Task: estimate the HSE06 hybrid DFT result for BaZn<sub>2</sub>V<sub>2</sub>O<sub>8</sub> in P-3.
Answer: calculated E<sub>g</sub>^dir 5.42 eV and calculated E<sub>g</sub> (with SOC) 5.32 eV

Task: estimate the r2SCAN meta-GGA result for Hf<sub>4</sub>Ni<sub>3</sub>Pt in Pmm2.
Answer: width of the photon-energy range with hyperbolic dispersion 0.00 eV and average imaginary part of the interband relative permittivity (800–2500 nm) 44

Task: estimate the r2SCAN+rVV10 result for C<sub>10</sub>H<sub>10</sub>BaO<sub>8</sub>S<sub>2</sub> in C2/c.
Answer: electric field gradient V<sub>zz</sub> at Ba 4.83 ×10²¹ V/m², η<sub>Q</sub>(Ba) 0.34, abs(C<sub>Q</sub>) for Ba 27.6 MHz, position of the highest-frequency peak in the barium NQR spectrum 14.0 MHz, electric field gradient V<sub>zz</sub> at S -1.49 ×10²¹ V/m² and η<sub>Q</sub>(S) 0.55

Q: What does r2SCAN meta-GGA give for HfMn<sub>6</sub>Si<sub>6</sub> in P6/mmm?
A: The magnetic moment is 0.00 Bohr magnetons per atom.